Simulation summary

B3LYP predicts that monoclinic ordered Si$_{1.5}$Ge$_{1.5}$N$_4$ [C2] (remark: doubtful: it includes the strain energy of another functional's geometry) has a ΔH$_{mix}$ relative to Ge$_3$N$_4$ (I-43d) and Si$_3$N$_4$ (I-43d) of 2.235 meV atom⁻¹.

DFT-PBE predicts that tetragonal ordered Si$_{0.5}$Ge$_{2.5}$N$_4$ [I-4] (remark: doubtful: it includes the strain energy of another functional's geometry) has a ΔH$_{mix}$ relative to Ge$_3$N$_4$ (I-43d) and Si$_3$N$_4$ (I-43d) of 4.055 meV atom⁻¹.